r2SCAN on r2SCAN+rVV10 geometries predicts that one He atom in borophosphosilicate glass (Si28B6P4O75, B:P:Si = 3:2:14) (remark: not checked against measurements; the glass is a bond-switching model) has a dissolution energy at the most favourable site (referenced to the free gas, negative for binding, 5-cell median) of 0.00 eV.